* La2 Mg1 Sb4 (space group P-4m2): r2SCAN+rVV10 unscreened intraband plasma energy 3.65 eV, unscreened plasma energy (minimum over polarisation directions) 0.57 eV, lowest bulk plasmon energy 13.84 eV, solar absorptance α_s (opaque) 52 %, luminous transmittance of a 10 nm thick film 36 %, hyperbolic spectral bandwidth Δ(ħω) 0.94 eV
* Ge1 In2 Te4 Y1 (space group P2/m): r2SCAN+rVV10 unscreened intraband plasma energy 2.22 eV, unscreened plasma energy (minimum over polarisation directions) 1.80 eV, lowest bulk plasmon energy 14.92 eV, solar absorptance α_s (opaque) 52 %, luminous transmittance of a 10 nm thick film 21 %, hyperbolic spectral bandwidth Δ(ħω) 0.00 eV
* BaMgZn2Ga2 (space group P-3m1): DFT (r2SCAN) unscreened intraband plasma energy 4.65 eV, unscreened plasma energy (minimum over polarisation directions) 3.87 eV, lowest bulk plasmon energy 10.98 eV, solar absorptance α_s (opaque) 42 %, luminous transmittance of a 10 nm thick film 16 %, hyperbolic spectral bandwidth Δ(ħω) 0.00 eV
* HfTa4Nb3 (space group P4/mmm): DFT (r2SCAN) unscreened intraband plasma energy 7.29 eV, unscreened plasma energy (minimum over polarisation directions) 6.85 eV, lowest bulk plasmon energy 13.56 eV, plasmonic figure of merit −ε′/ε″ at 633 nm 0.64, solar absorptance α_s (opaque) 32 %, luminous transmittance of a 10 nm thick film 39 %
* Hf1 Mg3 Rh4 (space group P4/mmm): DFT (r2SCAN) unscreened intraband plasma energy 5.25 eV, unscreened plasma energy (minimum over polarisation directions) 5.17 eV, lowest bulk plasmon energy 14.94 eV, plasmonic figure of merit −ε′/ε″ at 633 nm 0.14, solar absorptance α_s (opaque) 40 %, luminous transmittance of a 10 nm thick film 26 %
* Ag1 Cu5 Y6 (space group Cmmm): DFT (r2SCAN) unscreened intraband plasma energy 4.90 eV, unscreened plasma energy (minimum over polarisation directions) 4.78 eV, lowest bulk plasmon energy 11.95 eV, plasmonic figure of merit −ε′/ε″ at 633 nm 0.57, solar absorptance α_s (opaque) 38 %, luminous transmittance of a 10 nm thick film 51 %
* S1 Se2 Sn2 (space group Immm): r2SCAN+rVV10 unscreened intraband plasma energy 3.58 eV, unscreened plasma energy (minimum over polarisation directions) 2.70 eV, lowest bulk plasmon energy 1.46 eV, width of the transparent window on the high-energy side of the plasmon 0.00 eV, solar absorptance α_s (opaque) 55 %, luminous transmittance of a 10 nm thick film 30 %
* Au6 Ba1 Sn2 (space group P4/mmm): DFT (r2SCAN) unscreened intraband plasma energy 4.70 eV, unscreened plasma energy (minimum over polarisation directions) 4.63 eV, lowest bulk plasmon energy 10.54 eV, plasmonic figure of merit −ε′/ε″ at 633 nm 0.07, solar absorptance α_s (opaque) 36 %, luminous transmittance of a 10 nm thick film 19 %
* In1 Se1 (space group Pmmn): r2SCAN+rVV10 unscreened intraband plasma energy 2.47 eV, unscreened plasma energy (minimum over polarisation directions) 1.09 eV, lowest bulk plasmon energy 1.07 eV, interband absorption onset energy 1.25 eV, width of the transparent window on the high-energy side of the plasmon 0.18 eV, solar absorptance α_s (opaque) 65 %
* Ca2 Ir1 P2 Pd1 (space group Pmc2_1): DFT (r2SCAN) unscreened intraband plasma energy 2.71 eV, unscreened plasma energy (minimum over polarisation directions) 1.98 eV, lowest bulk plasmon energy 16.41 eV, solar absorptance α_s (opaque) 57 %, luminous transmittance of a 10 nm thick film 37 %, hyperbolic spectral bandwidth Δ(ħω) 0.00 eV
* Ag4 Cu1 Pd1 (space group C2/m): DFT (r2SCAN) unscreened intraband plasma energy 7.80 eV, unscreened plasma energy (minimum over polarisation directions) 7.67 eV, plasmonic figure of merit −ε′/ε″ at 633 nm 1.0, solar absorptance α_s (opaque) 24 %, luminous transmittance of a 10 nm thick film 41 %, hyperbolic spectral bandwidth Δ(ħω) 0.00 eV
* Ga1 Pd1 Rh1 Ti1 (space group I-4m2): DFT (r2SCAN) unscreened intraband plasma energy 2.13 eV, unscreened plasma energy (minimum over polarisation directions) 1.69 eV, lowest bulk plasmon energy 13.33 eV, solar absorptance α_s (opaque) 46 %, luminous transmittance of a 10 nm thick film 18 %, hyperbolic spectral bandwidth Δ(ħω) 0.00 eV
* Rh3Zn2Ga (space group P-3m1): DFT (r2SCAN) unscreened intraband plasma energy 6.23 eV, unscreened plasma energy (minimum over polarisation directions) 5.95 eV, lowest bulk plasmon energy 14.42 eV, solar absorptance α_s (opaque) 40 %, luminous transmittance of a 10 nm thick film 28 %, hyperbolic spectral bandwidth Δ(ħω) 0.00 eV
* Hf1 Ti5 (space group Immm): DFT (r2SCAN) unscreened intraband plasma energy 2.42 eV, unscreened plasma energy (minimum over polarisation directions) 2.28 eV, lowest bulk plasmon energy 8.96 eV, solar absorptance α_s (opaque) 41 %, luminous transmittance of a 10 nm thick film 18 %, hyperbolic spectral bandwidth Δ(ħω) 0.00 eV
* Al3 Cu2 Ru1 (space group P4/mmm): DFT (r2SCAN) unscreened intraband plasma energy 5.56 eV, unscreened plasma energy (minimum over polarisation directions) 4.33 eV, lowest bulk plasmon energy 19.28 eV, plasmonic figure of merit −ε′/ε″ at 633 nm 0.14, solar absorptance α_s (opaque) 40 %, luminous transmittance of a 10 nm thick film 30 %
* Nb2Pt9Cu (space group P4/mmm): DFT (r2SCAN) unscreened intraband plasma energy 2.81 eV, solar absorptance α_s (opaque) 37 %, luminous transmittance of a 10 nm thick film 10 %, hyperbolic spectral bandwidth Δ(ħω) 0.00 eV, interband ε_2 averaged over 800–2500 nm 48
* C15 PrPt2: DFT (r2SCAN) unscreened intraband plasma energy 3.34 eV, lowest bulk plasmon energy 12.68 eV, plasmonic figure of merit −ε′/ε″ at 633 nm 0.02, solar absorptance α_s (opaque) 39 %, luminous transmittance of a 10 nm thick film 16 %, interband ε_2 averaged over 800–2500 nm 46
* Al3 Cu1 Sr1 (space group I4mm): DFT (r2SCAN) unscreened intraband plasma energy 5.65 eV, unscreened plasma energy (minimum over polarisation directions) 5.57 eV, lowest bulk plasmon energy 12.72 eV, plasmonic figure of merit −ε′/ε″ at 633 nm 0.09, solar absorptance α_s (opaque) 38 %, luminous transmittance of a 10 nm thick film 25 %
* In1 Ru2 Ta1 (space group P4/mmm): DFT (r2SCAN) unscreened intraband plasma energy 2.16 eV, unscreened plasma energy (minimum over polarisation directions) 1.33 eV, lowest bulk plasmon energy 16.84 eV, solar absorptance α_s (opaque) 47 %, luminous transmittance of a 10 nm thick film 13 %, hyperbolic spectral bandwidth Δ(ħω) 0.00 eV
* ScZrCu6 (space group Pmm2): DFT (r2SCAN) unscreened intraband plasma energy 4.06 eV, unscreened plasma energy (minimum over polarisation directions) 3.56 eV, lowest bulk plasmon energy 13.73 eV, solar absorptance α_s (opaque) 41 %, luminous transmittance of a 10 nm thick film 31 %, hyperbolic spectral bandwidth Δ(ħω) 0.00 eV
* Ag2 Al1 Ba2 (space group C2/c): DFT (r2SCAN) unscreened intraband plasma energy 2.39 eV, unscreened plasma energy (minimum over polarisation directions) 2.20 eV, lowest bulk plasmon energy 8.01 eV, plasmonic figure of merit −ε′/ε″ at 633 nm 0.52, solar absorptance α_s (opaque) 39 %, luminous transmittance of a 10 nm thick film 35 %
* Au4 Ca1 Sc3 (space group R-3m): DFT (r2SCAN) unscreened intraband plasma energy 4.68 eV, unscreened plasma energy (minimum over polarisation directions) 4.01 eV, lowest bulk plasmon energy 11.82 eV, plasmonic figure of merit −ε′/ε″ at 633 nm 0.55, solar absorptance α_s (opaque) 38 %, luminous transmittance of a 10 nm thick film 55 %
* Cu1 Ni2 Zn3 (space group P4/mmm): DFT (r2SCAN) unscreened intraband plasma energy 6.63 eV, unscreened plasma energy (minimum over polarisation directions) 6.08 eV, lowest bulk plasmon energy 13.22 eV, plasmonic figure of merit −ε′/ε″ at 633 nm 0.90, solar absorptance α_s (opaque) 31 %, luminous transmittance of a 10 nm thick film 38 %
* Al8 Hf1 Sc3 (space group P3m1): DFT (r2SCAN) unscreened intraband plasma energy 3.18 eV, unscreened plasma energy (minimum over polarisation directions) 2.80 eV, lowest bulk plasmon energy 15.39 eV, solar absorptance α_s (opaque) 41 %, luminous transmittance of a 10 nm thick film 17 %, hyperbolic spectral bandwidth Δ(ħω) 0.00 eV